First-principles data

crystal & symmetry & case & theory & remark & result \\
\hline
ZnFr$_{2}$F$_{4}$ & I4/mmm & S replacing F (next to 1 Zn), 1 in 20 & HSE06 hybrid DFT & - & total spin moment per cell 1 Bohr magnetons \\
zinc-blende BeSe & F-43m & Ir substituting for Be, 1 in 27 & r2SCAN+D3(BJ) & - & total spin moment per cell 3 Bohr magnetons; maximum local spin moment 1.465 Bohr magnetons \\
chalcopyrite-type CuPN$_{2}$ & - & Mo replacing P, 25% Mo & HLE17 & - & total spin moment per cell 1.001 Bohr magnetons \\
Hg$_{7}$STe$_{6}$ & I$\bar{4}$m2 & neutral Hg vacancy defect (site 1 of 4), 28-atom cell & SCAN+rVV10 & doubtful: the moment doesn't fit the electron count, so bands are partly filled on this k-mesh & total spin moment per cell 0.590 Bohr magnetons; maximum local spin moment 0.065 Bohr magnetons \\
Sc4In3N7 & Imm2 & C substituting for N (site 3 of 7), 1 in 14 & DFT (PBEsol) & doubtful: the moment doesn't fit the electron count, so bands are partly filled on this k-mesh & total spin moment per cell 0.570 Bohr magnetons; maximum local spin moment 0.181 Bohr magnetons \\
Ca2YAgSe4 & P2/m & P substituting for Se (next to 2 Ag, 3 Ca and 1 Y), 1 in 16 & r2SCAN meta-GGA & - & total spin moment per cell 1 Bohr magnetons; maximum local spin moment 0.267 Bohr magnetons \\
rock-salt YN & - & Pd replacing Y, 1 in 16 & r2SCAN meta-GGA & doubtful & total spin moment per cell 1 Bohr magnetons; maximum local spin moment 0.568 Bohr magnetons \\
FeKFr$_{2}$F$_{6}$ & Fm$\bar{3}$m & Rb replacing K, 1 in 4 & DFT (PBEsol) & - & total spin moment per cell 20 Bohr magnetons; maximum local spin moment 4.143 Bohr magnetons \\
Mo$_{2}$S$_{3}$Se & R3m & I replacing Se (site 1 of 2), 1 in 6 & r2SCAN meta-GGA & doubtful: the moment doesn't fit the electron count, so bands are partly filled on this k-mesh & total spin moment per cell 0.621 Bohr magnetons; maximum local spin moment 0.111 Bohr magnetons \\
VZrAt$_{6}$ & P$\bar{3}$1m & neutral Zr antisite on the At site, 24-atom cell & MGGAC & doubtful: the run may have ended in a false, metastable or unconverged electronic or spin state & total spin moment per cell 9.995 Bohr magnetons \\
Al$_{3}$Ga$_{5}$N$_{8}$ & R3m & O replacing N (site 3 of 8), 4.17% O & GAM & doubtful & total spin moment per cell 0.358 Bohr magnetons; maximum local spin moment 0.013 Bohr magnetons \\
AgLaFr$_{2}$Br$_{6}$ & Fm$\bar{3}$m & S replacing Br, 1 in 18 & r2SCAN+D3(BJ)-ATM & - & total spin moment per cell 1 Bohr magnetons; maximum local spin moment 0.309 Bohr magnetons \\
6H-SiC & P63mc & Mn substituting for Si (site 3 of 3), 1 in 24 & r2SCAN meta-GGA & - & total spin moment per cell 3 Bohr magnetons; maximum local spin moment 2.857 Bohr magnetons \\
CoIr$_{2}$W & Amm2 & In replacing Ir (site 3 of 3), 1 in 16 & DFT-LDA & doubtful & total spin moment per cell 1.778 Bohr magnetons \\
CdLiRbS$_{2}$ & I$\bar{4}$m2 & Pd replacing Li, 1 in 5 & DFT (PBEsol) & - & total spin moment per cell 1 Bohr magnetons; maximum local spin moment 0.365 Bohr magnetons \\
SrGe$_{2}$O$_{5}$ & C2/c & In replacing Ge (6-fold site), 1 in 8 & DFT-LDA & - & total spin moment per cell 1 Bohr magnetons; maximum local spin moment 0.255 Bohr magnetons \\
Mg$_{2}$GeO$_{4}$ & Fddd & neutral Ge vacancy defect, 28-atom cell & DFT (PBEsol) & - & total spin moment per cell 4 Bohr magnetons; maximum local spin moment 0.865 Bohr magnetons \\
HfCaLi$_{2}$F$_{8}$ & I$\bar{4}$ & Zn replacing Li (site 2 of 2), 1 in 4 & DFT (PBEsol) & - & total spin moment per cell 1 Bohr magnetons; maximum local spin moment 0.272 Bohr magnetons \\
ScIn4GaN6 & Cm & neutral In vacancy (site 3 of 4), 36-atom cell & HSE06 hybrid DFT & - & total spin moment per cell 3 Bohr magnetons; maximum local spin moment 0.726 Bohr magnetons \\
MnTl$_{2}$Cl$_{2}$Br$_{4}$ & I4/mmm & neutral Br vacancy defect, 36-atom cell & HSE06 hybrid DFT & - & total spin moment per cell 13 Bohr magnetons; maximum local spin moment 3.908 Bohr magnetons; calculated ε(lowest unoccupied) − ε(highest occupied) 0.843 eV \\
GaNi$_{2}$Co$_{5}$ & Amm2 & Pb replacing Ga, 1 in 4 & r2SCAN+rVV10 & doubtful & total spin moment per cell 39.15 Bohr magnetons \\
YBiO2I2 & - & Se substituting for I (next to 1 Bi, 4 I, 4 O and 4 Y) in a sheet, 1 in 8 & WC & - & total spin moment per cell 0.990 Bohr magnetons; maximum local spin moment 0.307 Bohr magnetons \\
K$_{3}$SiF$_{7}$ & P4/mbm & neutral F vacancy defect (3-fold site), 44-atom cell & r2SCAN meta-GGA & - & total spin moment per cell 1 Bohr magnetons; maximum local spin moment 0.219 Bohr magnetons \\
SrNi4O8 & R-3m & Ge substituting for O (site 2 of 2), 1 in 16 & vdW-DF2 & doubtful: the moment doesn't fit the electron count, so bands are partly filled on this k-mesh & total spin moment per cell 3.45 Bohr magnetons; maximum local spin moment 0.880 Bohr magnetons \\